compound	symmetry	case	theory	magnetic moment on the Zn atom [μB]	Ω<sub>rel</sub> [Å^3]	d<sub>min</sub>(Zn-Ti) [Å]
Ti	P6<sub>3</sub>/mmc	added Zn atom, having taken the site of one Ti, which it pushed off	r2SCAN	0	15.1	2.35